2H-WSe2 (P63/mmc) doped on the Se site to P/(P + Se) = 6.25% (2.0×10²¹ cm⁻³), periodically doped bulk layered solid, neutral dopants, cell held at the pristine r2SCAN+rVV10 size and shape, no spin-orbit interaction; HSE06 on r2SCAN+rVV10 geometries (remark: not checked against measurements); number of free holes contributed by each dopant atom: 1; calculated undoped host band gap: 1.496 eV
InAs:Zn (F-43m, [Zn] = 1.1×10²¹ cm⁻³, 6.25% of the In sublattice), periodic doping, neutral charge state, lattice vectors held at pristine r2SCAN+rVV10 values, SOC off; HSE06 on r2SCAN geometries (remark: not checked against measurements); number of free holes contributed by each dopant atom: 1; calculated undoped host band gap: 0.382 eV
tantalum-doped 2H-WSe2 (P63/mmc) at a doping level of 6.7×10²⁰ atoms/cm³ (4.17% W-site substitution), periodically doped bulk layered solid, neutral dopants, cell held at the pristine r2SCAN+rVV10 size and shape, no spin-orbit interaction; LAK on r2SCAN+rVV10 geometries (remark: not checked against measurements); number of free holes contributed by each dopant atom: 1
Si-substituted GaAs (F-43m, 3.7% Si occupancy on the As site, 8.1×10²⁰ cm⁻³), periodic dopants in charge state q = 0, undoped lattice parameters from r2SCAN, w/o SOC; LAK on r2SCAN geometries (remark: not checked against measurements); number of free holes contributed by each dopant atom: 1
3C-SiC (F-43m) with Al on 1.56% of the Si sites (7.6×10²⁰ cm⁻³), periodic array of neutral dopants, at the undoped r2SCAN lattice, no spin-orbit coupling; HSE06 on r2SCAN geometries (remark: not checked against measurements); number of free holes contributed by each dopant atom: 1; calculated undoped host band gap: 2.223 eV
heavily doped Ge (Fd-3m) with In substituting for 0.463% of the host atoms (2.0×10²⁰ cm⁻³), regularly spaced neutral dopants, constrained to the pristine r2SCAN cell, no SO coupling, CBM assigned to the L point; TASK on r2SCAN geometries (remark: not checked against measurements); number of free holes contributed by each dopant atom: 1
Si (Fd-3m) with Al on 1.56% of the Si sites (7.7×10²⁰ cm⁻³), periodic array of neutral dopants, at the undoped r2SCAN lattice, no spin-orbit coupling; TASK on r2SCAN geometries (remark: not checked against measurements); number of free holes contributed by each dopant atom: 1
Si (Fd-3m) with In on 1.56% of the Si sites (7.7×10²⁰ cm⁻³), periodic array of neutral dopants, at the undoped r2SCAN lattice, no spin-orbit coupling; LAK on r2SCAN geometries (remark: not checked against measurements); number of free holes contributed by each dopant atom: 1
Al-doped 3C-SiC (F-43m) with 6.25% of the Si sites substituted (3.0×10²¹ cm⁻³), periodic dopants in charge state q = 0, undoped lattice parameters from r2SCAN, w/o SOC; HSE06 on r2SCAN geometries (remark: not checked against measurements); number of free holes contributed by each dopant atom: 1; calculated undoped host band gap: 2.223 eV
InP:Si (F-43m, [Si] = 1.2×10²¹ cm⁻³, 6.25% of the P sublattice), periodic doping, neutral charge state, lattice vectors held at pristine r2SCAN+rVV10 values, SOC off; LAK on r2SCAN geometries (remark: not checked against measurements); number of free holes contributed by each dopant atom: 1
diamond-cubic Ge (Fd-3m) with 3.12% of its atoms replaced by Ga (1.4×10²¹ cm⁻³), regularly spaced neutral dopants, constrained to the pristine r2SCAN cell, no SO coupling, CBM assigned to the L point; LAK on r2SCAN geometries (remark: not checked against measurements); number of free holes contributed by each dopant atom: 1
diamond-cubic Si (Fd-3m) with 3.12% of its atoms replaced by Ga (1.5×10²¹ cm⁻³), periodic dopants in charge state q = 0, undoped lattice parameters from r2SCAN, w/o SOC; DFT (r2SCAN) (remark: not checked against measurements); number of free holes contributed by each dopant atom: 1